Simulation summary

- CHf6N5 (space group Cmmm, No. 65), (010)-oriented surface, film 6.8 angstroms in thickness: r2SCAN+rVV10+SOC (remark: doubtful: it includes the strain energy of another functional's geometry) surface energy σ 1.81 J/m2
- Co2SnTi (space group P4/mmm, No. 123), (110)-oriented surface, film 4.3 angstroms in thickness: DFT (PBEsol) magnetic moment 0.00 μB/atom
- AlW, slab model of the (001) surface, ~11 Å thick, outermost Al replaced by Ga: MS-B86bl vacuum work function 3.81 eV
- Pd8Te, slab model of the (110) surface, ~12 Å thick, outermost Pd replaced by Ni: r2SCAN meta-GGA (remark: doubtful) vacuum work function 4.60 eV
- CGeSiSn (space group Pm, No. 6), neutral vacancy on the Sn sublattice (V_Sn) (site 1 of 2), 32-atom simulation cell: DFT (PBEsol) density of states N(E) averaged over approximately EF ± 0.4 eV 0.163 states/eV per atom
- Ru2PtCuAl2 (space group Cmmm), (010) surface, 12.6 Å film: WC (remark: doubtful: it includes the strain energy of another functional's geometry) surface energy σ 2.50 J/m2
- IrLa2O2P2Ru (space group P-4m2, No. 115), neutral N at an interstitial site (N_i), 32-atom supercell, elemental reference states: PET-OMAD-S (machine-learned potential) formation energy 1.28 eV
- Sr2Pd4ZnP3 (space group C222), Au substituting for Pd (site 1 of 3), 1 in 12: PET-OMAD-S (machine-learned potential) ΔE_sub 0.68 eV